With r2SCAN meta-GGA, we obtain for iridium disulfide (IrS₂) [P3̄m1] a calculated band gap of 0.00 eV. In the lab, IrS2 (Pnma) shows an optical gap of 0.9 eV (300 K, direct).